Calculated properties

formula & system & theory & σ$_{nn}$(ε = 18%) [GPa] & σ$_{nn}$(ε = 21%) [GPa] & σ$_{nn}$(ε = 24%) [GPa] & σ$_{nn}$(ε = 24.75%) [GPa] \\
\hline
fcc Cu Σ5(210)[001] symmetric tilt grain boundary with substitutional Cl & one chlorine atom for every 0.14 nm² of grain boundary, elongated normal to it at 0 K with transverse dimensions constrained, 30-site bicrystal of least width 3.6 Å, boundaries separated by 12 Å, strain based on the clean bicrystal's length, positive values tensile & r2SCAN & 4.5 & 7.2 & 9.5 & 9.9 \\